DFT results

Task: estimate the GGA-PBEsol result for Taᵢ in wurtzite GaN (q = +3).
Answer: distance from Ta to N (the 2 nearest N) 1.96 Å, distance from Ta to N (the 3rd nearest N) 2.01 Å, distance from Ta to N (the 4th nearest N) 2.29 Å and distance from Ta to Ga (the nearest Ga) 2.42 Å